DFT results

orthorhombic C$_{5}$H$_{7}$Cl$_{2}$N$_{5}$ (#62) / HSE06+D3 / calculated minimum vertical band gap: 3.984 eV
Bi4SSe3Te2 (R3m) / r²SCAN0 / calculated minimum vertical band gap: 1.858 eV
tetragonal Ba$_{2}$MoO$_{8}$W (#82) / AM05 / calculated minimum vertical band gap: 4.267 eV
rhombohedral Al$_{2}$As$_{7}$B$_{3}$Ga$_{2}$ (#160), at a pressure of 5 GPa / HSE06 / calculated minimum vertical band gap: 1.010 eV
GaNF (C2/m) / sX-LDA / calculated minimum vertical band gap: 3.333 eV
rhombohedral Al$_{3}$AsIn$_{2}$P$_{4}$ (#160) / HISS / calculated minimum vertical band gap: 2.444 eV / directionally averaged hole effective mass (harmonic mean): 0.299 m_e
C18H10Cl2 (P-1), at 6 GPa / HSE06+D3(BJ) (remark: doubtful: the cell isn't fully relaxed) / calculated minimum vertical band gap: 1.388 eV / directionally averaged hole effective mass (harmonic mean): 1.598 m_e
cyclododecasulfur (elemental sulfur) / GW (G0W0@r²SCAN) / calculated minimum vertical band gap: 3.851 eV
trigonal AlGa$_{3}$SSe$_{3}$ (#156) / rev-vdW-DF2 / calculated minimum vertical band gap: 0.984 eV
trigonal Cd$_{2}$P$_{2}$Ra (#164) / SCAN0 / calculated minimum vertical band gap: 2.021 eV
hexagonal HI$_{2}$Lu (#194), uniaxial strain ∥ [11-20]: +1.6%, transverse dimensions constant / HSE06+D3 / calculated minimum vertical band gap: 4.030 eV / E(ε) − E(0): 1.556 meV per atom
hexagonal lithium aluminium oxide (#194), at a pressure of 8 GPa / LDA (VWN) / calculated minimum vertical band gap: 4.215 eV